| compound | system | theory | remark | smallest pseudocubic lattice constant [Å] | pseudocubic lattice parameter b_pc, with a_pc ≤ b_pc ≤ c_pc [Å] | maximum pseudocubic lattice parameter [Å] |
|---|---|---|---|---|---|---|
| Hf0.5Zr0.5O2 in the tetragonal P42/nmc phase with 3.12% lanthanum and 3.12% phosphorus substitution on the cation sublattice | cell and ions relaxed to zero stress, single Hf15Zr15LaPO64 SQS cell | HSE06 hybrid DFT | not checked against measurements; the tetragonal cell is distorted, and is tetragonal only on average | 5.090 | 5.093 | 5.217 |
| antipolar orthorhombic (Pbca) ZrO2 with uncompensated vacancies on 1.56% of the O sites | clamped to the polar phase's (001) plane at 0% biaxial strain, in its own lowest orientation, Zr32O63 cell | r2SCAN+rVV10 | not checked against measurements | 5.033 | 5.061 | 5.270 |
| antipolar orthorhombic (Pbca) Hf0.5Zr0.5O2 with Se on 3.12% of the anion sites | stress-free, one quasi-random Hf16Zr16O62Se2 cell | r2SCAN meta-GGA | not checked against measurements | 5.077 | 5.111 | 5.292 |
| tetragonal (P42/nmc) Hf0.5Zr0.5O2 with Gd on 12.5% of the cation sites and F on 6.25% of the anion sites | stress-free, one quasi-random Hf14Zr14Gd4O60F4 cell | DFT-LDA | not checked against measurements | 5.068 | 5.087 | 5.127 |
| t-HfO2:Ho (P42/nmc) with 6.25% Ho on the cation sublattice and 1.56% charge-compensating V_O on the O sublattice | cell and ions relaxed to zero stress, single Hf30Ho2O63 SQS cell | DFT-LDA | not checked against measurements | 5.019 | 5.029 | 5.082 |
| non-polar orthorhombic (Pbcn) ZrO2 with S on 3.12% of the anion sites | no applied stress or strain, modeled with a Zr32O62S2 cell | r2SCAN+rVV10 | not checked against measurements | 5.073 | 5.206 | 5.613 |
| antipolar o-Hf0.5Zr0.5O2 (Pbca) | coherent with the (101) plane of the polar phase at -3% biaxial strain, in its own most stable orientation, one SQS supercell (Hf16Zr16O64) | r2SCAN meta-GGA | not checked against measurements | 4.899 | 5.065 | 5.245 |
| t-Hf0.25Zr0.75O2:Al (P42/nmc) with 12.5% Al on the cation sublattice and 3.12% charge-compensating V_O on the O sublattice | cell and ions relaxed to zero stress, single Zr21Hf7Al4O62 SQS cell | r2SCAN meta-GGA | not checked against measurements; the tetragonal cell is distorted, and is tetragonal only on average | 5.051 | 5.080 | 5.162 |